Computed values

4H-SiC (P63mc), As on Si's site next to Sc on Si's site, 4H polytype, charge +1, spin 1/2, on the hexagonal site of Si and the quasi-cubic site of Si, about Cs symmetry, nucleus: Sc with 5 C at 2.09 to 2.89 Å, part of the defect, 2.16 Å from the atom with the most spin
functional: DD-PBE0 on HSE06 geometries
remark: not checked against measurements
scandium-45 quadrupole coupling constant (QCC): 16.1 MHz

monoclinic hafnium oxide (P2₁/c), S_O-Sc_Hf associate, charge 0, spin 1/2, on the O site with 3 Hf at a mean 2.08 Å, about C1 symmetry, nucleus: Sc with 6 O at 2.06 to 2.39 Å and 1 S at 2.41 Å, part of the defect, 2.41 Å from the atom with the most spin
functional: r2SCAN on HSE06 geometries
remark: not checked against measurements; this charge is never the stable one
scandium-45 quadrupole coupling constant (QCC): 20.2 MHz

wurtzite AlN (P63mc), B on Al's site next to Sc on Al's site, charge -1, spin 1/2, about C1 symmetry, nucleus: Sc with 5 N at 2.08 to 2.86 Å, part of the defect and with the most spin
functional: PBEsol on HSE06 geometries
remark: not checked against measurements
scandium-45 quadrupole coupling constant (QCC): -20.4 MHz